CsRb2RhF6 (space group R-3) by PBEsol (remark: doubtful) -> conduction-band effective mass 2.99 mₑ
LiLaTe2 (space group P3m1) by PET-OMat-S (machine-learned potential) (remark: without LO-TO splitting) -> maximum zone-center phonon frequency (no LO-TO splitting) 299 cm⁻¹
Hf2SSe5Zr (space group Cm, no. 8) by r2SCAN+D3(BJ) -> average volume per atom 24.9 Å3/atom
Ag3BiTe4 (space group I4/mmm, no. 139) by r2SCAN+SOC -> DOS near EF (about ±0.2 eV) 0.556 states/eV per atom
AlFeO2Sr6 (space group Fm-3m, no. 225), -1.5% uniaxial strain along [111], other dimensions held by PBEsol -> lowest optical phonon frequency at Γ (imaginary shown as negative) -37.98 cm⁻¹
F6RbRu (space group R-3m, no. 166) by PBEsol -> average volume per atom 16.7 Å3/atom
GaNY3 (space group Pm-3m, no. 221), +0.8% uniaxial strain along [001] by PBEsol -> ρ(300 K) 25.5 uOhm cm
YTaSb (space group P4/nmm) by r2SCAN -> DOS near EF (about ±0.2 eV) 0.480 states/eV per atom, orientationally averaged unscreened plasma frequency 3.709 eV, ħω_p,ab 4.052 eV, Drude plasma energy ħω_p along the c axis 2.904 eV, orientationally averaged ρλ figure of merit 20.04 10⁻¹⁶ Ω m², bulk resistivity × MFP, basal plane 16.84 10⁻¹⁶ Ω m²
Ag2BaSeTe (space group P3m1, no. 156) by r2SCAN -> conduction-band effective mass 0.16 mₑ
ordered GeS0.2Te0.8 (space group R3m, no. 160) by r2SCAN+rVV10 (remark: doubtful: it relaxed to a cell whose proportions differ from the given one's by over 8%) -> E_form 0.03 eV/atom
Gd3In3Pd5Rh (space group Imm2, no. 44) by PET-OMat-S (machine-learned potential) -> modulus of rigidity (Hill average) 17.67 GPa, Young's modulus E in the Hill approximation 50.03 GPa, maximum zone-centre phonon frequency ω_max of the modelled cell 141.5 cm⁻¹, energy relative to the composition-weighted average of GdPd2In and GdRh2In in their Fm-3m forms 8.189 meV per atom, ν (Hill average) 0.415, longitudinal wave velocity of the polycrystalline aggregate 3.474 km/s
C15b Cu4MgSn, -2% biaxial strain in the (001) plane by r2SCAN+rVV10 -> calculated energy gap 0.00 eV
AcBrS (space group P4/nmm, no. 129) by vdW-DF2 -> calculated energy gap 3.10 eV
Cs2MoF5 (space group P4/mmm) by LDA (remark: not the ground state) -> maximum site-projected spin moment 2.392 μ_B
Cd2Se2TeZn (space group I-4m2, no. 119) by PBEsol -> incompressibility 51 GPa
Pd3Si (space group Pm-3m, no. 221) by MACE-MPA-0 (machine-learned potential) -> E_form -0.40 eV/atom; vs experiment: Pd3Si (Pnma): formation enthalpy = -253 kJ/mol (298 K)